Calculated properties

MACE-MPA-0 (machine-learned potential) run on Cd3Zn2O5 (R-3m), neutral Cd-on-Zn antisite, 30-atom cell, from the pure elements finished: E_f = 0.6 eV
GGA-PBE run on Janus PtSSe, 2D slab, number of layers: 5 finished: N(E) within ~0.2 eV of EF = 0.168 states/eV per atom
GGA-PBEsol run on ScInN₂ (R3̄m, No. 166) finished: volume = 12 Å3/atom
GGA-PBE run on MgZn₃O₄ (112̄0) surface (P3m1, No. 156), d_slab = 8.1 Å finished: ionisation energy = 5.9 eV
WC run on SrCaCu3O5 (Imm2) finished: computed energy band gap = 0.0 eV
GGA-PBE run on Ni2ZnGa (P4/mmm) finished: computed energy band gap = 0.0 eV
GGA-PBE run on Sr₂TiSnO₆ (100) surface (I4/m, No. 87), d_slab = 8.5 Å finished: ionisation energy = 6.1 eV
GGA-PBEsol run on MgCdZn₂O₄ (I4̄2m, No. 121) finished: hole effective mass mh* harmonically averaged over directions = 0.507 m₀, G_VRH = 33.39 GPa, E_VRH = 92.14 GPa, highest phonon frequency at q = 0 for the cell used in the calculation = 545.8 cm⁻¹, E_mix (ref. CdZnO₂ and MgZnO₂, both P4̄m2) = 0.059 meV per atom, Poisson's ratio νH in the Hill approximation = 0.380
rVV10 run on BiSbSe₂Te (R3m, No. 160) finished: hole effective mass mh* harmonically averaged over directions = 0.153 m₀, G_VRH = 21.55 GPa, E_VRH = 54.40 GPa, c11 = 76.49 GPa, c12 = 24.68 GPa
r²SCAN run on RuNiSi2 (Pmn21), (100) surface, 6.0 Å film finished: E_vac − EF = 4.7 eV
PBE+D3(BJ) run on AgP₂SbSe₆ (C2, No. 5), 2D slab, number of layers: 2 finished: hole effective mass mh* harmonically averaged over directions = 0.863 m₀
DFT-LDA run on tetragonal PbTiO₃ (P4mm, No. 99), ε_biaxial = +0.5%, strain plane (001) finished: computed max. energy gap near EF = 1.864 eV, computed electronic gap between occupied and empty levels = 1.864 eV